gaseous CHFBr2, name: dibromofluoromethane | ωB97X-D3(BJ) | θ(F–C–H) 110 deg